Formula & System & Method & Remark & Binding energy to the wall (positive if they attract) [eV] & Size of its energy difference between the two domains [eV] \\
\hline
W on the Hf sublattice at the 180° domain boundary on (010) in polar orthorhombic HfO2 (Pca2_1, No. 29) & same tetragonal distortion in both domains, no polar-layer offset, q = +2, defect at nonpolar parent coordinates (0, 0, 0), 53 Å² of DW per defect & HSE06 on r2SCAN+rVV10 geometries & not checked against measurements; uncorrected for its images' field, which can attract the wall & 0.712 & 0.001 \\
H on the O sublattice at the 180° domain boundary on (010) in polar orthorhombic HfO2 (Pca2_1, No. 29) & tetragonal order retained and polar layers in registry across the DW, defect charge +1, site (0.25, 0.25, 0.25) of the nonpolar reference cell, O site coordination 4, 1 defect/53 Å² of DW & HSE06 on r2SCAN+rVV10 geometries & not checked against measurements; uncorrected for its images' field, which can attract the wall & 0.467 & 0.001 \\
Zr in place of Ti at the 180° domain wall on (100) in tetragonal BaTiO3 & with a and b clamped to SrTiO3, charge 0, defect at (0.5, 0.5, 0.5) of the non-polar parent's cell, one defect per 65 Å² of wall & LDA on r2SCAN+rVV10 geometries & not checked against measurements & 0.027 & 0.000 \\
vacancy on the O sublattice at the 180° ferroelectric domain wall on (010) in polar orthorhombic (Pca2₁) HfO2 & with the tetragonal pattern reversed and the polar layers in register, which is locally Pbca, at +1% biaxial strain across the polar axis, charge +2, defect at (0.25, 0.25, 0.25) of the non-polar parent's cell, 4-fold O site, one defect per 53 Å² of wall & r2SCAN+rVV10 & not checked against measurements; uncorrected for its images' field, which can attract the wall & -0.001 & 0.000 \\